compound; space group; theory; remark; heat of formation [eV/atom]
tetragonal BaCaSn2O6; P4/mmm, #123; r2SCAN; doubtful: it includes the strain energy of another functional's geometry; -2.45